Computed values

Crystal; Method; Remark; Fragmentation energy at 0 K [eV]
the gas-phase dissociation LuF3⁺ → LuF2 + F⁺; ωB97M-V//ωB97X-D3(BJ); not checked against measurements; 11.41